Computed values

We ran r²SCAN on Be2GeO4 in I-4 and found that its absolute ratio of negative- to positive-Grüneisen mode contributions to thermal expansion at 300 K, calculated with r²SCAN is 2 % and its orientationally averaged coefficient of linear thermal expansion α_L at 300 K from fully quasiharmonic r²SCAN calculations is 4.0 ppm/K.

We ran r²SCAN on monoclinic BaSrLa₄Be₂O₁₀ in P2₁ and found that its absolute ratio of negative- to positive-Grüneisen mode contributions to thermal expansion at 300 K, calculated with r²SCAN is 0.00 %, its orientationally averaged coefficient of linear thermal expansion α_L at 300 K from fully quasiharmonic r²SCAN calculations is 12.7 ppm/K and its absolute difference between the r2SCAN mean linear thermal expansion coefficient at 300 K and 17 × 10⁻⁶/K is 5.3 ppm/K.

We ran r²SCAN on cubic BaInO₃ in Pm-3m and found that its absolute ratio of negative- to positive-Grüneisen mode contributions to thermal expansion at 300 K, calculated with r²SCAN is 0.00 %, its orientationally averaged coefficient of linear thermal expansion α_L at 300 K from fully quasiharmonic r²SCAN calculations is 19.6 ppm/K and its Young's modulus times the square of the r2SCAN mean linear thermal expansion coefficient at 300 K is 33.7 J/(m³ K²).

We ran r²SCAN on monoclinic LaTaO₄ (lanthanum tantalate) in C2/c and found that its absolute ratio of negative- to positive-Grüneisen mode contributions to thermal expansion at 300 K, calculated with r²SCAN is 0.00 %, its r²SCAN coefficient of thermal expansion along the direction of lowest expansion at 300 K is -9.5 ppm/K, its highest linear thermal expansivity over all directions at 300 K from r2SCAN is 25.3 ppm/K and its thermal expansion coefficient along the axis of lowest expansion at 300 K calculated with r2SCAN is -9.5 ppm/K.

We ran r²SCAN on cubic Rb₆CaF₈ in Fm-3m and found that its absolute ratio of negative- to positive-Grüneisen mode contributions to thermal expansion at 300 K, calculated with r²SCAN is 3 % and its r2SCAN thermal pressure coefficient in the high-temperature limit is 2.42 MPa/K.

When Sc2WO6 in P42/mnm is calculated with r²SCAN, the absolute ratio of negative- to positive-Grüneisen mode contributions to thermal expansion at 300 K, calculated with r²SCAN is 11 % and the orientationally averaged coefficient of linear thermal expansion α_L at 300 K from fully quasiharmonic r²SCAN calculations is 4.9 ppm/K.

We ran r²SCAN on triclinic Mg₆ZnBe₅Si₆O₂₄ in P1 and found that its absolute ratio of negative- to positive-Grüneisen mode contributions to thermal expansion at 300 K, calculated with r²SCAN is 36 %, its orientationally averaged coefficient of linear thermal expansion α_L at 300 K from fully quasiharmonic r²SCAN calculations is 2.2 ppm/K and its r2SCAN-calculated strength of the thermoelastic relaxation at 300 K is 0.76 parts per thousand.

We ran r²SCAN on monoclinic Al₁₀Si₂O₁₉ in Pm and found that its absolute ratio of negative- to positive-Grüneisen mode contributions to thermal expansion at 300 K, calculated with r²SCAN is 15 % and its orientationally averaged coefficient of linear thermal expansion α_L at 300 K from fully quasiharmonic r²SCAN calculations is 2.9 ppm/K.